Simulation summary

Task: estimate the r2SCAN-D4/SMD//B3LYP-D4 result for the aqueous cleavage of the Ga-O bond of Ga(OH)2(H2O)-OIn(OH)2(H2O) (a cluster model of an oxide of In, Ga, Zn or Sn, such as IGZO or ITO) by H3PO4 (3 further explicit waters, etchant at 1 mol/L, a path on which the metal first binds the new group) (remark: this method missed its lab check; the metal has fewer neighbors than in many solids, so may react far more easily than its film; the metal may hold too few waters; ωB97M-V's barriers on metals are below measured ones; forms with a further bridge, which can be much lower, were left out).
Answer: free energy of activation ΔG_act (25 °C, max. rise from reactants or any prior minimum) 45.3 kJ mol⁻¹ and log10 of the reaction rate per bond in 1/s from the Eyring equation at 25 °C with 1 M etchant 4.9

Task: estimate the r2SCAN-D4/SMD//B3LYP-D4 result for the aqueous cleavage of the Si-Cl bond of Si(OSiH3)3-Cl (a cluster model of SiO2 with leftover Cl) by HF (3 additional explicit H₂O, etchant at 1 mol L⁻¹, alternative pathway (associative) rather than the lowest found) (remark: this method missed its lab check).
Answer: free energy of activation ΔG_act (25 °C, max. rise from reactants or any prior minimum) 48.8 kJ mol⁻¹

Task: estimate the ωB97M-V/C-PCM//B3LYP-D4 result for the aqueous cleavage of the Si-O bond of Si(CH=CH2)(OH)2-OSiH3 (a cluster model of a low-k film or a silane's monolayer) by HF2⁻ (3 further explicit waters, etchant at 1 mol/L, associative path) (remark: this method missed its lab check).
Answer: free energy of activation ΔG_act (25 °C, max. rise from reactants or any prior minimum) 55.0 kJ mol⁻¹ and log10 of the reaction rate per bond in 1/s from the Eyring equation at 25 °C with 1 M etchant 3.2

Q: What does DLPNO-CCSD(T)/CBS//B3LYP-D4 plus ωB97M-V/SMD solvation give for HCl-mediated Si–O bond scission in the SiO₂ model cluster Si(OH)₂F-OSiH₃ in water (3 further explicit waters, etchant at 1 mol/L, its parts already together, a second alternative to the lowest path found, associative path) (remark: this method missed its lab check)?
A: The free energy of activation ΔG_act (25 °C, max. rise from reactants or any prior minimum) is 95.9 kJ mol⁻¹.

Task: estimate the r2SCAN-D4/SMD//B3LYP-D4 result for Si–O bond cleavage in Si(OH)₃-OSi(OH)₃ (a cluster model of SiO₂) by HF₂⁻ in aqueous solution (1 further explicit water, etchant at 1 mol/L, associative path) (remark: this method missed its lab check; with so few waters the separated reactants lie too high, so the etchant seems too reactive).
Answer: free energy of activation ΔG_act (25 °C, max. rise from reactants or any prior minimum) 42.6 kJ mol⁻¹ and log10 of the reaction rate per bond in 1/s from the Eyring equation at 25 °C with 1 M etchant 5.3

Q: What does PBE0-D3(BJ)/SMD//B3LYP-D4 give for the aqueous oxidation of the Si-H bond of Si(OH)2F-H by HO2⁻ (3 further explicit waters, etchant at 1 mol/L, multistep oxidation) (remark: this method missed its lab check)?
A: The free energy of activation ΔG_act (25 °C, max. rise from reactants or any prior minimum) is 56.2 kJ mol⁻¹ and the log10 of the reaction rate per bond in 1/s from the Eyring equation at 25 °C with 1 M etchant is 2.9.

Task: estimate the PBE0-D3(BJ)/SMD//B3LYP-D4 result for the aqueous cleavage of the Si-Si bond of Si(OH)2-Si on an edge of a ten-atom cage cut from silicon and capped with H, as on a (100) face (a cluster model of silicon) by OH⁻ (3 further explicit waters, etchant at 1 mol/L, associative path) (remark: this method missed its lab check).
Answer: free energy of activation ΔG_act (25 °C, max. rise from reactants or any prior minimum) 67.0 kJ mol⁻¹ and log10 of the reaction rate per bond in 1/s from the Eyring equation at 25 °C with 1 M etchant 1.1

Q: What does ωB97M-V/SMD//B3LYP-D4 give for the aqueous cleavage of the Si-O bond of Si(CH2Cl)(OH)2-OSiH3 (a cluster model of a low-k film or a silane's monolayer) by HF (3 additional explicit water molecules, 1 M etchant, associative mechanism) (remark: this method missed its lab check)?
A: The free energy of activation ΔG_act (25 °C, max. rise from reactants or any prior minimum) is 54.6 kJ mol⁻¹, the log10 of the reaction rate per bond in 1/s from the Eyring equation at 25 °C with 1 M etchant is 3.2 and the dilute-limit log k at 25 °C (k = second-order Eyring rate constant per bond in M⁻¹ s⁻¹) is 3.2.

Q: What does ωB97M-V/SMD//B3LYP-D4 give for the aqueous cleavage of the B-O bond of [B(OH)2F-OSiH3]⁻ (a cluster model of borosilicate glass) by H3PO4 (reactants plus 3 explicit H2O, etchant conc. 1 M, dissociative mechanism) (remark: this method missed its lab check)?
A: The free energy of activation ΔG_act (25 °C, max. rise from reactants or any prior minimum) is 32.5 kJ mol⁻¹, the log10 of the reaction rate per bond in 1/s from the Eyring equation at 25 °C with 1 M etchant is 7.1 and the dilute-limit log k at 25 °C (k = second-order Eyring rate constant per bond in M⁻¹ s⁻¹) is 7.1.

Task: estimate the LC-ωPBE-D3(BJ)/SMD//B3LYP-D4 result for the aqueous cleavage of the Si-O bond of Si(C2H5)(OH)2-OSiH3 (a cluster model of a low-k film or a silane's monolayer) by acid hydrolysis with H3O⁺ (3 additional explicit water molecules, 1 M etchant, associative mechanism) (remark: this method missed its lab check; probably too high, as the hydronium must stay beside the bond).
Answer: free energy of activation ΔG_act (25 °C, max. rise from reactants or any prior minimum) 92.5 kJ mol⁻¹ and log10 of the reaction rate per bond in 1/s from the Eyring equation at 25 °C with 1 M etchant -3.4

Q: What does LC-ωPBE-D3(BJ)/SMD//B3LYP-D4 give for the wet-etch step in which aqueous F⁻ breaks the Ge-O bond of the GeO₂ cluster model GeCl₃-OGeH₃ (3 additional explicit water molecules, 1 M etchant, associative mechanism) (remark: this method missed its lab check; rough, as its top isn't a saddle)?
A: The free energy of activation ΔG_act (25 °C, max. rise from reactants or any prior minimum) is 44.2 kJ mol⁻¹ and the log10 of the reaction rate per bond in 1/s from the Eyring equation at 25 °C with 1 M etchant is 5.1.

Q: What does ωB97M-V/SMD//B3LYP-D4 give for Si–H bond cleavage in the silicon cluster model SiH(SiH₃)₂-H by OH⁻ in aqueous solution (4 additional explicit water molecules, 1 M etchant, associative mechanism) (remark: this method missed its lab check)?
A: The free energy of activation ΔG_act (25 °C, max. rise from reactants or any prior minimum) is 69.2 kJ mol⁻¹, the log10 of the reaction rate per bond in 1/s from the Eyring equation at 25 °C with 1 M etchant is 0.7 and the dilute-limit log k at 25 °C (k = second-order Eyring rate constant per bond in M⁻¹ s⁻¹) is 0.7.